DFT results

Compound & Symmetry & Case & Method & Result \\
\hline
NpRu₂Si₂ & I4/mmm & recoil-free γ-ray resonance absorption by neptunium-237 & r2SCAN & Np isomer shift relative to NpAl₂ 8 mm/s \\
Mg₂NpSe₆Tl₃ & C2/m & recoil-free γ-ray resonance absorption by neptunium-237 & r2SCAN+rVV10 & Np isomer shift relative to NpAl₂ -12 mm/s \\
Br₆NpTl₂ & P3̄1m & recoil-free γ-ray resonance absorption by neptunium-237 & r2SCAN+rVV10 & Np isomer shift relative to NpAl₂ -2 mm/s \\
BCsNpS₄ & P2₁/m & recoil-free γ-ray resonance absorption by neptunium-237 & r2SCAN & Np isomer shift relative to NpAl₂ 1 mm/s \\
LiNa₂NpS₄ & P2/m & recoil-free γ-ray resonance absorption by neptunium-237 & r2SCAN & Np isomer shift relative to NpAl₂ -19 mm/s \\
La₂Na₃NpS₆ & C2/m & recoil-free γ-ray resonance absorption by neptunium-237 & r2SCAN+rVV10 & Np isomer shift relative to NpAl₂ 22 mm/s \\
CaAc2NpO6 & P21/c & 237Np Mössbauer spectrum & r2SCAN & Np isomer shift relative to NpAl₂ -11 mm/s \\
Ba2ZnNpO6 & Fm-3m & 237Np Mössbauer spectrum & r2SCAN & Np isomer shift relative to NpAl₂ -61 mm/s \\
GeNaNpO₅ & C2/c & recoil-free γ-ray resonance absorption by neptunium-237 & r2SCAN & Np isomer shift relative to NpAl₂ -38 mm/s \\
Na2NpSnS4 & P2/m & 237Np Mössbauer spectrum & r2SCAN & Np isomer shift relative to NpAl₂ -1 mm/s \\
RbPb2NpCl8 & P2/m & 237Np Mössbauer spectrum & r2SCAN & Np isomer shift relative to NpAl₂ 30 mm/s \\
Be₂NpSi₂ & P4/nmm & recoil-free γ-ray resonance absorption by neptunium-237 & r2SCAN & Np isomer shift relative to NpAl₂ 13 mm/s \\
Ag₃Br₁₂Cs₄Np & Im3̄m & recoil-free γ-ray resonance absorption by neptunium-237 & r2SCAN & Np isomer shift relative to NpAl₂ 0.00 mm/s; signed quadrupole coupling constant (QCC) of Np 0.00 mm/s \\
N₃NpO₁₁Rb & R3̄c & recoil-free γ-ray resonance absorption by neptunium-237 & r2SCAN & Np isomer shift relative to NpAl₂ -41 mm/s \\
F₈NpRb₂ & I4/mmm & recoil-free γ-ray resonance absorption by neptunium-237 & r2SCAN & Np isomer shift relative to NpAl₂ -59 mm/s \\
RbNa2NpI6 & R3 & 237Np Mössbauer spectrum & r2SCAN & Np isomer shift relative to NpAl₂ 28 mm/s \\
Tl2NpBr2Cl4 & C2/m & 237Np Mössbauer spectrum & r2SCAN & Np isomer shift relative to NpAl₂ -5 mm/s \\
K₄Np₃PuSe₈ & R3̄m & recoil-free γ-ray resonance absorption by neptunium-237 & r2SCAN+rVV10 & Np isomer shift relative to NpAl₂ 23 mm/s \\
Ac₂K₃NpTe₆ & C2/m & recoil-free γ-ray resonance absorption by neptunium-237 & r2SCAN+rVV10 & Np isomer shift relative to NpAl₂ 26 mm/s \\
CaMgNp₂O₈ & Cmmm & recoil-free γ-ray resonance absorption by neptunium-237 & r2SCAN & Np isomer shift relative to NpAl₂ -56 mm/s \\
SrNpAs2 & R-3m & 237Np Mössbauer spectrum & r2SCAN+rVV10 & Np isomer shift relative to NpAl₂ 5 mm/s \\
Np2Be4AlSi3 & P-4m2 & 237Np Mössbauer spectrum & r2SCAN & Np isomer shift relative to NpAl₂ 13 mm/s \\
Ba₃NaNpO₆ & R3̄c & recoil-free γ-ray resonance absorption by neptunium-237 & r2SCAN & Np isomer shift relative to NpAl₂ -38 mm/s \\
F₅K₃NpO₂ & I4₁/a & recoil-free γ-ray resonance absorption by neptunium-237 & r2SCAN & Np isomer shift relative to NpAl₂ -54 mm/s \\